Crystal; Case; Method; Remark; Result
Si–O bond-breaking reaction with two HF in aqueous etching of SiO2, modeled by the Si(OSiH3)(OH)2-OH cluster; extra explicit H2O: 3, etchant: 1 mol/L, preassociated, mechanism: associative; r2SCAN-D4/SMD//B3LYP-D4; this method missed its lab check; "Gibbs energy barrier at 25 °C (largest rise from the reactants or any minimum reached first) 51.8 kJ/mol; log10 of the Eyring rate per bond in s⁻¹ (25 °C, 1 mol/L of preassociated etchant) 3.7"
aqueous oxidation of the Si-Si bond of Si(OH)-Si at a corner of a ten-atom cage cut from silicon and capped with H, as on a (111) face (a cluster model of silicon) by peracetic acid with HF; 3 more H2O in the explicit shell, preassociated etchant at 1 mol/L, alternative to the lowest route, oxidation in one elementary step; ωB97M-V/C-PCM//B3LYP-D4; this method missed its lab check; Gibbs energy barrier at 25 °C (largest rise from the reactants or any minimum reached first) 107.5 kJ/mol
reaction of H3O⁺(aq) with the SnO2 model cluster Sn(OH)3-OSn(OH)3 that hydrolyzes the Sn–O bond; hydrolysis reaction, 6 additional explicit waters, etchant concentration 1 mol/L; ωB97M-V/C-PCM//B3LYP-D4; "this method missed its lab check; the metal has fewer neighbors than in many solids, so may react far more easily than its film; the metal may hold too few waters; ωB97M-V's barriers on metals are below measured ones; forms with a further bridge, which can be much lower, were left out"; "Gibbs energy barrier at 25 °C (largest rise from the reactants or any minimum reached first) 75.5 kJ/mol; log10 of the Eyring rate per bond in s⁻¹ (25 °C, 1 mol/L of etchant) -0.4"
the aqueous oxidation of the Si-H bond of Si(OH)3-H by peracetic acid with HF; 3 further explicit waters, etchant at 1 mol/L, its parts already together, an alternative to the lowest path found, multistep oxidation; PBE0-D3(BJ)/SMD//B3LYP-D4; this method missed its lab check; Gibbs energy barrier at 25 °C (largest rise from the reactants or any minimum reached first) 80.5 kJ/mol
oxidative attack of Cl2 on the Si–Si bond of Si(SiH3)(OH)2–SiH3 (a cluster representing silicon) in water; single-step oxidation in 1 M etchant, 3 extra water molecules treated explicitly; r2SCAN-D4/SMD//B3LYP-D4; this method missed its lab check; "Gibbs energy barrier at 25 °C (largest rise from the reactants or any minimum reached first) 36.6 kJ/mol; log10 of the Eyring rate per bond in s⁻¹ (25 °C, 1 mol/L of etchant) 6.4"
aqueous cleavage of the Si-Sb bond of Si(OH)3-SbH2 (a cluster model of antimony-doped silicon) by F⁻; associative attack at 1 molar etchant, with 3 more water molecules included explicitly; LC-ωPBE-D3(BJ)/SMD//B3LYP-D4; this method missed its lab check; "Gibbs energy barrier at 25 °C (largest rise from the reactants or any minimum reached first) 46.3 kJ/mol; log10 of the Eyring rate per bond in s⁻¹ (25 °C, 1 mol/L of etchant) 4.7"
the aqueous cleavage of the Si-H bond of SiH3-H by HF2⁻ with NH4⁺; 3 further explicit waters, etchant at 1 mol/L, its parts already together, associative path; DLPNO-CCSD(T)/CBS//B3LYP-D4 plus ωB97M-V/SMD solvation; this method missed its lab check; "Gibbs energy barrier at 25 °C (largest rise from the reactants or any minimum reached first) 80.4 kJ/mol; log10 of the Eyring rate per bond in s⁻¹ (25 °C, 1 mol/L of preassociated etchant) -1.3"
H3PO4-induced rupture of the Zn–O bond of Zn(OH)(H2O)2–OGa(OH)2(H2O) in aqueous medium (cluster representing an oxide of In, Ga, Zn or Sn, like IGZO or ITO); 1 M etchant, 3 more waters treated explicitly, bond from the metal to the incoming group forms first; ωB97M-V/C-PCM//B3LYP-D4; "this method missed its lab check; the metal has fewer neighbors than in many solids, so may react far more easily than its film; the metal may hold too few waters; ωB97M-V's barriers on metals are below measured ones; forms with a further bridge, which can be much lower, were left out"; "Gibbs energy barrier at 25 °C (largest rise from the reactants or any minimum reached first) 35.0 kJ/mol; log10 of the Eyring rate per bond in s⁻¹ (25 °C, 1 mol/L of etchant) 6.7"
reaction of SiHF2-SiH3 with H2O2/HCl in water (Si-Si bond oxidation, silicon cluster model); 3 more H2O in the explicit shell, preassociated etchant at 1 mol/L, alternative to the lowest route, oxidation in one elementary step; DLPNO-CCSD(T)/CBS//B3LYP-D4 plus ωB97M-V/SMD solvation; this method missed its lab check; Gibbs energy barrier at 25 °C (largest rise from the reactants or any minimum reached first) 82.2 kJ/mol
aqueous SiF3-OSiH3 + H3PO4 reaction (Si–O cleavage, SiO2 cluster model); associative attack at 1 molar etchant, with 6 more water molecules included explicitly; r2SCAN-D4/SMD//B3LYP-D4; this method missed its lab check; "Gibbs energy barrier at 25 °C (largest rise from the reactants or any minimum reached first) 39.2 kJ/mol; log10 of the Eyring rate per bond in s⁻¹ (25 °C, 1 mol/L of etchant) 5.9"
splitting of Si(OSiH3)(OH)2-OSiH3 (SiO2 model cluster) at the Si–O bond by H2O2 (its O–O bond remaining unbroken) under aqueous conditions; microsolvated by 3 extra waters, 1 mol/L etchant, associative route, not the most favorable path found; ωB97M-V/SMD//B3LYP-D4; this method missed its lab check; Gibbs energy barrier at 25 °C (largest rise from the reactants or any minimum reached first) 85.3 kJ/mol
the aqueous cleavage of the Si-C bond of SiF3-CH=CH2 (a cluster model of a low-k film, as made or after a plasma) by HF; 3 further explicit waters, etchant at 1 mol/L, associative path; ωB97M-V/C-PCM//B3LYP-D4; this method missed its lab check; "Gibbs energy barrier at 25 °C (largest rise from the reactants or any minimum reached first) 114.8 kJ/mol; log10 of the Eyring rate per bond in s⁻¹ (25 °C, 1 mol/L of etchant) -7.3"
the aqueous cleavage of the Si-O bond of SiH(CH3)2-OSiH3 (a cluster model of a silylated oxide or low-k film) by HF; 3 further explicit waters, etchant at 1 mol/L, associative path; ωB97M-V/SMD//B3LYP-D4; this method missed its lab check; "Gibbs energy barrier at 25 °C (largest rise from the reactants or any minimum reached first) 85.9 kJ/mol; log10 of the Eyring rate per bond in s⁻¹ (25 °C, 1 mol/L of etchant) -2.3; log10 of the second-order Eyring rate constant per bond in L mol⁻¹ s⁻¹ (25 °C, dilute limit) -2.3"
the aqueous cleavage of the Si-O bond of Si(OSiH3)(OH)2-OSiH3 (a cluster model of SiO2) by water; 1 further explicit water, in pure water, associative path; LC-ωPBE-D3(BJ)/SMD//B3LYP-D4; this method missed its lab check; "Gibbs energy barrier at 25 °C (largest rise from the reactants or any minimum reached first) 111.4 kJ/mol; log10 of the Eyring rate per bond in s⁻¹ (25 °C, in pure water) -6.7"
aqueous TaO(OH)2-OTaO(OH)2 + HF reaction (Ta–O cleavage, Ta2O5 cluster model); 1 M etchant, 4 more waters treated explicitly, bond from the metal to the incoming group forms first; LC-ωPBE-D3(BJ)/SMD//B3LYP-D4; "this method missed its lab check; the vibrations don't confirm a saddle; the metal has fewer neighbors than in many solids, so may react far more easily than its film; the metal may hold too few waters; ωB97M-V's barriers on metals are below measured ones; forms with a further bridge, which can be much lower, were left out"; "Gibbs energy barrier at 25 °C (largest rise from the reactants or any minimum reached first) 67.4 kJ/mol; log10 of the Eyring rate per bond in s⁻¹ (25 °C, 1 mol/L of etchant) 1.0"
the aqueous cleavage of the Si-O bond of SiF3-OSi(OH)3 (a cluster model of SiO2) by acid hydrolysis with H3O⁺; no further explicit waters, etchant at 1 mol/L, associative path; LC-ωPBE-D3(BJ)/SMD//B3LYP-D4; "this method missed its lab check; with so few waters the barrier may be far off"; "Gibbs energy barrier at 25 °C (largest rise from the reactants or any minimum reached first) 113.1 kJ/mol; log10 of the Eyring rate per bond in s⁻¹ (25 °C, 1 mol/L of etchant) -7.0"
the aqueous cleavage of the Ge-Si bond of Ge(OH)3-SiH3 (a cluster model of SiGe) by HF2⁻ with NH4⁺; 3 further explicit waters, etchant at 1 mol/L, its parts already together, associative path; ωB97M-V/C-PCM//B3LYP-D4; "this method missed its lab check; ωB97M-V's barriers for Ge and SiGe are far above those from measured etch rates"; "Gibbs energy barrier at 25 °C (largest rise from the reactants or any minimum reached first) 166.7 kJ/mol; log10 of the Eyring rate per bond in s⁻¹ (25 °C, 1 mol/L of preassociated etchant) -16.4"
cleavage of the Sc–N bond by aqueous HF2⁻ in the ScF2(H2O)-NHSc(OH)2(H2O) cluster model of ScN; 1 M etchant, 3 more waters treated explicitly, bond from the metal to the incoming group forms first; ωB97M-V/C-PCM//B3LYP-D4; "this method missed its lab check; the metal has fewer neighbors than in many solids, so may react far more easily than its film; the metal may hold too few waters; ωB97M-V's barriers on metals are below measured ones; forms with a further bridge, which can be much lower, were left out"; "Gibbs energy barrier at 25 °C (largest rise from the reactants or any minimum reached first) 49.7 kJ/mol; log10 of the Eyring rate per bond in s⁻¹ (25 °C, 1 mol/L of etchant) 4.1"
solution-phase hydrolysis, assisted by acetic acid, of the Si-N bond of SiF3-N(SiH3)2 as a cluster model of silicon nitride; associative attack at 1 molar etchant, with 3 more water molecules included explicitly; ωB97M-V/C-PCM//B3LYP-D4; "this method missed its lab check; ωB97M-V's Si-N barriers are far below those from measured etch rates"; "Gibbs energy barrier at 25 °C (largest rise from the reactants or any minimum reached first) 43.5 kJ/mol; log10 of the Eyring rate per bond in s⁻¹ (25 °C, 1 mol/L of etchant) 5.2"
the aqueous oxidation of the Si-Si bond of SiH2F-SiH3 (a cluster model of silicon) by peracetic acid with HF; 3 further explicit waters, etchant at 1 mol/L, its parts already together, multistep oxidation; ωB97M-V/C-PCM//B3LYP-D4; this method missed its lab check; "Gibbs energy barrier at 25 °C (largest rise from the reactants or any minimum reached first) 88.1 kJ/mol; log10 of the Eyring rate per bond in s⁻¹ (25 °C, 1 mol/L of preassociated etchant) -2.6"
aqueous cleavage of the Si-Si bond of SiH(OH)-SiH2 in the ring SiH(OH)(SiH2)5 (a cluster model of amorphous silicon) by water; neat H₂O, 3 added explicit H₂O, associative route other than the lowest-lying one located; LC-ωPBE-D3(BJ)/SMD//B3LYP-D4; "this method missed its lab check; the vibrations don't confirm a saddle"; Gibbs energy barrier at 25 °C (largest rise from the reactants or any minimum reached first) 106.5 kJ/mol
aqueous hydrolysis of the Si-N bond of Si(OSiH3)(NH2)2-NHSiH3 (SiON cluster model) assisted by NH3; associative attack at 1 molar etchant, with 3 more water molecules included explicitly; r2SCAN-D4/SMD//B3LYP-D4; "this method missed its lab check; probably overstates the barrier, as another protonated group would leave first; ωB97M-V's Si-N barriers are far below those from measured etch rates"; "Gibbs energy barrier at 25 °C (largest rise from the reactants or any minimum reached first) 46.0 kJ/mol; log10 of the Eyring rate per bond in s⁻¹ (25 °C, 1 mol/L of etchant) 4.7"
aqueous cleavage of the Si-H bond of Si(OH)-H on an edge of a ten-atom cage cut from silicon and capped with H, as on a (100) face (a cluster model of silicon) by OH⁻ with N(CH3)4⁺; extra explicit H2O: 3, etchant: 1 mol/L, preassociated, mechanism: associative; r2SCAN-D4/SMD//B3LYP-D4; this method missed its lab check; "Gibbs energy barrier at 25 °C (largest rise from the reactants or any minimum reached first) 57.6 kJ/mol; log10 of the Eyring rate per bond in s⁻¹ (25 °C, 1 mol/L of preassociated etchant) 2.7"
Hf–O bond cleavage of the Hf(OH)3–OZr(OH)3 cluster (a doped/mixed HfO2 model) by OH⁻ in water; hydrolysis reaction, 3 additional explicit waters, etchant concentration 1 mol/L; r2SCAN-D4/SMD//B3LYP-D4; "this method missed its lab check; the metal has fewer neighbors than in many solids, so may react far more easily than its film; the metal may hold too few waters; ωB97M-V's barriers on metals are below measured ones; forms with a further bridge, which can be much lower, were left out"; "Gibbs energy barrier at 25 °C (largest rise from the reactants or any minimum reached first) 53.7 kJ/mol; log10 of the Eyring rate per bond in s⁻¹ (25 °C, 1 mol/L of etchant) 3.4"
H2PO4⁻ attack on the Si-O bond of Si(OH)2-O in the Si(OH)2O(SiH2O)4 ring, a cluster model of SiO2, in water; microsolvated by 3 extra waters, 1 mol/L etchant, associative route, not the most favorable path found; ωB97M-V/SMD//B3LYP-D4; this method missed its lab check; Gibbs energy barrier at 25 °C (largest rise from the reactants or any minimum reached first) 66.5 kJ/mol
aqueous reaction between the HF2⁻ anion and SiH(SiH3)F-H (a cluster analogue of silicon) that breaks the Si–H bond; associative attack at 1 molar etchant, with 3 more water molecules included explicitly; ωB97M-V/C-PCM//B3LYP-D4; this method missed its lab check; "Gibbs energy barrier at 25 °C (largest rise from the reactants or any minimum reached first) 56.1 kJ/mol; log10 of the Eyring rate per bond in s⁻¹ (25 °C, 1 mol/L of etchant) 3.0"
aqueous GaCl2(H2O)-OGa(OH)2(H2O) + HCl reaction (Ga–O cleavage, Ga2O3 cluster model); explicit solvation by 3 extra waters, 1 molar etchant in preassociated form, bond from metal to entering group formed first; PBE0-D3(BJ)/SMD//B3LYP-D4; "this method missed its lab check; the metal has fewer neighbors than in many solids, so may react far more easily than its film; the metal may hold too few waters; ωB97M-V's barriers on metals are below measured ones; forms with a further bridge, which can be much lower, were left out"; "Gibbs energy barrier at 25 °C (largest rise from the reactants or any minimum reached first) 42.2 kJ/mol; log10 of the Eyring rate per bond in s⁻¹ (25 °C, 1 mol/L of preassociated etchant) 5.4"
Si-N cleavage reaction in silicon nitride wet etching by aqueous OH⁻ (model cluster Si(NH2)2(OH)-NHSiH3); associative attack at 1 molar etchant, with 2 more water molecules included explicitly; LC-ωPBE-D3(BJ)/SMD//B3LYP-D4; "this method missed its lab check; ωB97M-V's Si-N barriers are far below those from measured etch rates"; "Gibbs energy barrier at 25 °C (largest rise from the reactants or any minimum reached first) 65.4 kJ/mol; log10 of the Eyring rate per bond in s⁻¹ (25 °C, 1 mol/L of etchant) 1.3"
aqueous TaO(OH)2-OTaO(OH)2 + F⁻ reaction (Ta–O cleavage, Ta2O5 cluster model); no further explicit waters, etchant at 1 mol/L, a path on which the metal first binds the new group; ωB97M-V/C-PCM//B3LYP-D4; "this method missed its lab check; the metal has fewer neighbors than in many solids, so may react far more easily than its film; the metal may hold too few waters; with so few waters the barrier may be far off; ωB97M-V's barriers on metals are below measured ones; forms with a further bridge, which can be much lower, were left out"; "Gibbs energy barrier at 25 °C (largest rise from the reactants or any minimum reached first) 104.1 kJ/mol; log10 of the Eyring rate per bond in s⁻¹ (25 °C, 1 mol/L of etchant) -5.4"
the aqueous cleavage of the Si-F bond of Si(OH)3-F by water; 1 further explicit water, in pure water, associative path; LC-ωPBE-D3(BJ)/SMD//B3LYP-D4; this method missed its lab check; "Gibbs energy barrier at 25 °C (largest rise from the reactants or any minimum reached first) 96.7 kJ/mol; log10 of the Eyring rate per bond in s⁻¹ (25 °C, in pure water) -4.1"
the aqueous cleavage of the Si-N bond of Si(NH2)3-NH2 (a cluster model of silicon nitride) by NH3; 3 further explicit waters, etchant at 1 mol/L, associative path; PBE0-D3(BJ)/SMD//B3LYP-D4; "this method missed its lab check; ωB97M-V's Si-N barriers are far below those from measured etch rates"; "Gibbs energy barrier at 25 °C (largest rise from the reactants or any minimum reached first) 57.6 kJ/mol; log10 of the Eyring rate per bond in s⁻¹ (25 °C, 1 mol/L of etchant) 2.7"
reaction in which HF2⁻ cleaves the Sn–N bond of SnF3-NHSn(OH)3, a model fragment of an oxidised tin nitride surface, in an aqueous medium; 1 M etchant, 3 more waters treated explicitly, bond from the metal to the incoming group forms first; r2SCAN-D4/SMD//B3LYP-D4; "this method missed its lab check; the metal has fewer neighbors than in many solids, so may react far more easily than its film; the metal may hold too few waters; ωB97M-V's barriers on metals are below measured ones; forms with a further bridge, which can be much lower, were left out"; "Gibbs energy barrier at 25 °C (largest rise from the reactants or any minimum reached first) 110.4 kJ/mol; log10 of the Eyring rate per bond in s⁻¹ (25 °C, 1 mol/L of etchant) -6.5"